Calculated properties

1. thermal (plasma-free) ALD of Mo on Mo(321), MoO$_{2}$I$_{2}$ + B$_{2}$H$_{6}$ chemistry, doses: 10 Pa for 2 s then 100 Pa for 10 s, with 5 s purges: a mean-field microkinetic model on optB88-vdW//rev-vdW-DF2 (worse than guessing on published processes) (remark: this model missed its lab check; every site acts as a step edge in the model; saturation is unsure, as dense layers rebuild the surface; no growth of Mo, with solid B6O favoured; that may be false, as this functional puts deposition too far uphill) net GPC (Mo, 100 °C) 0.00 atoms/nm², net GPC (Mo, 200 °C) 0.00 atoms/nm²